## HF-modified hydroxylated α-quartz SiO$_{2}$(0001), starting from 9.7 geminal silanols per nm² and adsorbing 1.4 HF per nm², simulation cell with a 1.44 nm² cross-section parallel to the surface
r2SCAN+rVV10 results
remark: from a provisional projection
mean ICOHP per F-Si bond, added F with 1 Si neighbors: -8.92 eV
mean F-Si bond order (ICOBI) for added F bonded to 1 Si: 0.65

## Si$_{0.5}$Ge$_{0.5}$(100)-(2×1) with one H per dimer atom, at an adsorbed HF amount of 1.6 nm⁻², simulation cell with a 1.23 nm² cross-section parallel to the surface
r2SCAN+rVV10 results
remark: a rebuilt layer, which a real surface needn't reach; from a provisional projection; one random arrangement of the alloy
mean ICOHP per F-Si bond, added F with 1 Si neighbors: -8.26 eV
mean F-Si bond order (ICOBI) for added F bonded to 1 Si: 0.66

## (2×1)-reconstructed Si(100) with one H on every dimer atom after H→F exchange of 3.4 per nm², simulation cell with a 1.18 nm² cross-section parallel to the surface
r2SCAN+rVV10 results
remark: from a provisional projection
mean ICOHP per F-Si bond, added F with 1 Si neighbors: -8.02 eV
mean F-Si bond order (ICOBI) for added F bonded to 1 Si: 0.65